First-principles data

a bilayer of SnSSe (S-Sn-Se from the bottom) on HfSe2 in AbC CaB stacking (sites lettered from the bottom, anions in capitals, strained to a common lattice) was studied in r2SCAN+rVV10 (remark: not checked against measurements), where its stacking energy relative to AbC AbC equals 83.49 meV per unit cell, its van der Waals gap (distance between facing atomic planes) equals 3.749 Å and its electrostatic potential offset between vacuum plateaus (top minus bottom) equals 374.5 mV.
Within r2SCAN+rVV10, the etch step (*Si)SiCl3 → *SiCl + SiCl2(g) (SiCl2 leaving; once the site has reacted with 2 HCl) on Si(110) with a single hydrogen atom chemisorbed on each first-layer silicon atom (1.25 nm² surface cell) (remark: not checked against measurements; may include the relief of strain in an etched pit; other bonds change too) is found to have an E(adsorbed products) − E(reactants), before desorption of -0.66 eV.
A C atom (bonded to H and 2 C; one of 2 alike) of intact adsorbed pyrrole on monoclinic ZrO₂(-111) hydroxylated to 4.5 bridged OH groups/nm² (coverage 0.75 × 10¹⁴ cm⁻²) was studied in r2SCAN+rVV10, where its interatomic distance between bonded C and H atoms equals 1.08 Å, its minimum C–C bond length equals 1.38 Å, its maximum bond distance r_max(C–C) equals 1.41 Å and its vertical position with respect to the top non-H surface atom prior to adsorption equals 2.4 Å.
Within PBE0-D3(BJ) on r2SCAN+rVV10 geometries, the reaction W-O + HF → W-F + H-O of one molecule with one W-O bond in amorphous WO3 (mean over 3 typical bonds) (remark: barely checked against measurements; a learned potential made the glass; its cells are open ones, with large voids; probably about 0.2 eV too low, to judge by coupled cluster on molecules; the search is unsure in glasses with a metal; at some sites the attacked bond doesn't fully break) is found to have a reaction barrier measured from the free molecule and the empty glass of 0.74 eV.
Within HSE, an N vacancy plus H close to the interface between SiO₂ and the (1-100) face of GaN (0.5 Å from interface 1 on the GaN side) (remark: one site in one model) is found to have a net spin polarization N↑ − N↓ in charge state 0 of 0.00 Bohr magnetons, a length of the shortest bond formed by the H atom, with Si, charge state 0 of 1.553 Å and an IAO-based partial atomic charge on H at total charge 0 of -0.23 e.
Within PBEsol on HSE06 geometries, Nb at the Ga position in 3C-GaP (charge +1, spin 1/2, about D2d symmetry, nucleus: Nb with 4 P at 2.42 Å, part of the defect and with the most spin) (remark: not checked against measurements) is found to have a ⁹³Nb quadrupolar coupling constant (C_Q) of -40.8 MHz.
La on Zr's site in ZrSiO4 (space group I41/amd) (with the pure elements as reservoirs) was studied in HSE (remark: a lower state may be missing; a hybrid suits this metal reservoir poorly; not checked against measurements), where its defect formation energy at mid-gap equals 1.66 eV, its most stable charge state with the Fermi level at midgap equals -1 e, its E_form at the VBM (q = +1) equals 3.94 eV and its E_form at the VBM (q = -1) equals 4.89 eV.
C on O's site next to C on O's site in HfO2 (space group Pca21) (charge +1, spin 1/2, on the O site with 4 Hf at a mean 2.18 Å and the O site with 4 Hf at a mean 2.18 Å, about C1 symmetry, nucleus: O with 4 Hf at 2.12 to 2.26 Å, 2.82 Å from the atom with the most spin) was studied in DD-PBE0 on HSE06 geometries (remark: the electron may be partly the host's own), where its a_iso(¹⁷O) equals -6.55 MHz, its axial component of the ¹⁷O hyperfine tensor, (A∥ − A_iso)/2 equals -2.32 MHz, its electric quadrupole interaction constant eQV_zz/h of O-17 equals -1.57 MHz and its net spin within the atom's Voronoi cell equals 0.018 electrons.
Within r2SCAN on HSE06 geometries, a W interstitial defect in sapphire (Al₂O₃) (charge +2, spin 1, about S6 symmetry, nucleus: O with 4 Al at 1.89 to 2.17 Å and 1 W at 2.08 Å, 2.08 Å from the atom with the most spin, mean of 6 alike) (remark: in a test radical the isotropic part was over 25% off the all-electron value) is found to have an a_iso(¹⁷O) of -3.12 MHz and an axial component of the ¹⁷O hyperfine tensor, (A∥ − A_iso)/2 of 2.48 MHz.
wurtzite AlN with Ca on 16.7% of the cation sites and Si on 16.7% of the cation sites ((0001) film at -1% biaxial strain, one quasi-random Al32Ca8Si8N48 cell, lowest unconstrained path found for polarization reversal in 48 formula units) was studied in r²SCAN (remark: not checked against measurements), where its switching barrier E_b equals 68.6 meV per formula unit.
Within HSE06 on r2SCAN+rVV10 geometries, an anatase cell of 16 TiO₂ units in which lanthanum replaces 1 of the titanium atoms and chlorine replaces 1 of the oxygen atoms (stress-free P1 structure, lowest-energy arrangement identified) (remark: not checked against measurements) is found to have a calculated band gap of 3.76 eV.
An O atom (bonded to 3 In; 3.39 Å from the defect) at an O vacancy holding one H (charge +1; as H on metal; the missing O was bonded to 4 In; nearest metals In at 1.9 Å, In at 2.4 Å, In at 2.4 Å, In at 2.8 Å and Zn at 3.5 Å) in amorphous InZnO_x (In/Zn = 2/1) was studied in HSE06 on r2SCAN geometries (remark: such values missed their lab check; a learned potential made the glass), where its NQCC C_Q for ¹⁷O equals 5.74 MHz.
nickel cluster (n = 2) on a monolayer MoTe₂ support (minimum-energy configuration found, non-reacted with the surface) was studied in r2SCAN+rVV10 (remark: this method missed its lab check; an atom lies within the surface; rests on an intact structure that is metastable against reacting with the surface), where its E_b = [n E_adatom/slab − E_cluster/slab − (n − 1) E_slab]/n equals -0.37 eV, its single-atom removal energy, referenced to an isolated adatom on the surface equals -0.74 eV, its energy per metal atom referenced to the bulk phase of the metal equals 1.28 eV and its per-atom atomization energy of the supported cluster, to free atoms and the bare surface equals 3.57 eV.
a lone C atom on monolayer h-BN (free-standing) with an SW (5-7-7-5) defect (the relaxed defect's two sides differ, and one is called the upper, at a site where it displaces an atom of the sheet) was studied in r2SCAN+rVV10 (remark: bonds of the sheet break open; new bonds form within the sheet; the atom heals the defect), where its signed height above the sheet's mid-plane equals 0.46 Å, its radial distance from the surface normal through the defect centre equals 0.95 Å, its nearest-neighbor distance from guest C to sheet N equals 1.35 Å and its nearest-neighbor distance from guest C to sheet B equals 1.55 Å.
Within B2GP-PLYP-D3(BJ)//ωB97X-D3(BJ), the gas-phase ion-pair formation e⁻ + P(SMe)3 → P(SMe)2⁺ + SMe⁻ + e⁻ (remark: not checked against measurements) is found to have a thermodynamic threshold energy at 0 K of 7.54 eV.
Within transition-state theory on r2SCAN+rVV10, one Kr atom in hydrogenated amorphous silicon, with 10% H (modelled as H12Si108) (at one cell's bottleneck, in a ring of 8 Si atoms, centred 1.65 Å from the nearest atom of the undisturbed glass, closest contact Kr to H 2.54 Å) (remark: not checked against measurements; a learned potential made the glass; bonds of the glass change; a lower path may be missing; uncertain by an order of magnitude or more; a real film may be far more permeable) is found to have a log10 P at 25 °C for that cell (dilute-gas permeability P in mol/(m·s·Pa)) of -115.2, a log10 P at 200 °C for that cell (dilute-gas permeability P in mol/(m·s·Pa)) of -77.9 and a log10 P at 400 °C for that cell (dilute-gas permeability P in mol/(m·s·Pa)) of -59.0.